Calculated properties

* Cs2KNaOI2 (space group Immm, orthorhombic), biaxial ε∥ = +2.4%, (001) plane: r2SCAN a 4.960 Å, b-axis lattice constant 5.934 Å, unit-cell parameter c 18.83 Å, ρ 3.582 g/cm^3, average nearest-neighbor distance ⟨dNN⟩ 2.937 Å, minimum first-shell coordination distance d_min of O 2.480 Å
* Co2PdSn4 (space group R-3m): PBEsol (remark: without LO-TO splitting) top zone-centre optical mode 216 cm⁻¹
* Li2TaBiO6 (space group R3), +1.5% biaxial strain in the (0001) plane: M06-HF calculated band gap Eg 9.19 eV
* Cu2HgBrCl2I (space group P1, triclinic), biaxial ε∥ = +0.8%, (001) plane: PBEsol strain energy 0.236 meV/atom, direction-averaged in-plane stress σip (positive for tension) 0.176 GPa
* TaNbAu3 (space group Cmcm, orthorhombic): PET-OMAD-S (machine-learned potential) average volume per atom 16.9 A^3/atom
* MgCaRh2Ge2 (space group P4mm, tetragonal): PBEsol (ρλ)_ab 17.59 10⁻¹⁶ Ω m², ρλ along the c-axis 19.57 10⁻¹⁶ Ω m², Poisson's ratio (Voigt–Reuss–Hill average) 0.285, longitudinal sound speed in the polycrystalline material 4.622 km s⁻¹, transverse sound velocity vt of the polycrystalline aggregate 2.534 km s⁻¹, θD^el 318.4 K
* ordered In0.75Al0.25Sb0.25As0.75 (space group Pmm2, orthorhombic), same cell size and shape as In3AlSbP3: TASK calculated smallest valence-to-conduction band gap at the same k-point 1.357 eV
* ordered PbZnS0.5Te1.5 (space group Pm, monoclinic): PET-OMat-S (machine-learned potential) (remark: without LO-TO splitting) top zone-centre optical mode 245 cm⁻¹
* LiZrSe2 (space group P-3m1), +0.75% uniaxial strain along [0001]: r2SCAN DOS within ~0.2 eV of EF 0.405 states/eV per atom, mean carrier speed at the Fermi energy 5.164 10⁵ m/s, strain energy 0.306 meV/atom, uniaxial stress (tension positive) 0.639 GPa
* ordered Mg0.4Cd0.6Te (space group R3m, rhombohedral), biaxial ε∥ = -3%, (10-10) plane: r2SCAN average volume per atom 33.6 A^3/atom
* CsMgTlF4 (space group I4mm, tetragonal): WC formation energy -2.77 eV atom⁻¹
* InSbS3 (space group C2/m): LDA average volume per atom 23.0 A^3/atom
* Ti2PtNiGe2 (space group R3m, rhombohedral): HSE06 average volume per atom 16.1 A^3/atom
* Al4N2PAs (space group I-42m, tetragonal): LDA (remark: doubtful: it includes the strain energy of another functional's geometry) formation energy -0.80 eV atom⁻¹
* TiCu2Al (space group Fm-3m): r2SCAN lowest q = 0 optical phonon frequency ν_opt (minus sign if imaginary) 143.8 cm⁻¹, EPC constant λ 0.282, mean free path of electrons at 300 K 7.520 nm
* ordered AlAs0.5Sb0.5 (space group C222, orthorhombic): r2SCAN (remark: without LO-TO splitting) top zone-centre optical mode 367 cm⁻¹
* WMoRu5Cu (space group Amm2, orthorhombic), same cell size and shape as WMoRu5Ag: r2SCAN average nearest-neighbor distance ⟨dNN⟩ 2.687 Å, mean distance d_avg of the 12 nearest atoms from the Cu site 2.718 Å
* MgYCu3Ag (space group R3m, rhombohedral): PBEsol elastic constant C33 169.0 GPa, elastic constant C44 41.88 GPa, Poisson's ratio (Voigt–Reuss–Hill average) 0.306, longitudinal sound speed in the polycrystalline material 4.805 km s⁻¹, transverse sound velocity vt of the polycrystalline aggregate 2.542 km s⁻¹, θD^el 334.6 K
* Al4Sn (space group I4/m): TPSS formation energy 0.12 eV atom⁻¹
* Mn2AlGe (space group I4mm, tetragonal): PBEsol elastic constant C13 106.7 GPa, elastic constant C33 317.8 GPa, elastic constant C44 78.29 GPa, Poisson's ratio (Voigt–Reuss–Hill average) 0.257, longitudinal sound speed in the polycrystalline material 6.724 km s⁻¹, transverse sound velocity vt of the polycrystalline aggregate 3.844 km s⁻¹
* Cr2CP2 (space group R-3m, rhombohedral): rVV10 (remark: without LO-TO splitting) top zone-centre optical mode 634 cm⁻¹
* Sn4S5 (space group I4/m): PBEsol+D3(BJ) average volume per atom 22.9 A^3/atom
* SrCaAuSb (space group F-43m, cubic): MACE-MPA-0 (machine-learned potential) lowest q = 0 optical phonon frequency ν_opt (minus sign if imaginary) 56.75 cm⁻¹
* LiTaIrAl (space group F-43m, cubic), biaxial ε∥ = +4.5%, (001) plane: LDA (VWN) calculated band gap Eg 0.18 eV